Calculated properties

compound	symmetry	case	theory	remark	result
Cr(HF2)3	R-3	-	r2SCAN+U+rVV10	-	formation energy from the elements -2.17 eV atom⁻¹
Cu15CdZnB15S32	P1	(1-10) facet	r2SCAN	-	surface formation energy 0.32 J m-2
AgHF2	I4/mcm	Cd on Ag's site	a hydrogen-like model (on r2SCAN's band mass)	a hydrogen-like estimate	donor transition level of the dopant below the conduction-band minimum 0.06 eV; deepest defect transition level, from the nearer of the VBM and CBM 0.06 eV
Pd38Zn6As	Amm2	-	r2SCAN	-	formation energy from the elements -0.20 eV atom⁻¹
double perovskite Ba2NiMoO6	-	(111) facet	r2SCAN+U	may be polar	surface formation energy 1.55 J m-2
KIr3O6	P-31m	-	r2SCAN	-	crystal density 7.31 g/cc; E_hull (compound itself excluded from the hull) 112 meV per atom; cohesive energy Ec 4.86 eV atom⁻¹; density of states at the Fermi level 0.70 per eV per atom
La2Ag2Sn3	Cmcm	-	r2SCAN	-	net magnetic moment μ 0.00 Bohr magnetons per atom
SrCa2CdO4	I4/mmm	-	HSE06	-	formation energy from the elements -2.43 eV atom⁻¹